First-principles data

Al2Ga3BAs6 [P3m1], B_Ga⁰ (site 1 of 3), 48-atom cell by HSE06 → theoretical largest energy gap near the Fermi level 0.812 eV, theoretical energy of the lowest unoccupied state relative to the highest occupied state 0.812 eV
Nb3Si2 [P4/mbm], Ir_Nb (6-fold site), 1 in 18 by r²SCAN+SOC → electronic DOS in a window of about ±0.4 eV centered on the Fermi energy 0.514 states/eV per atom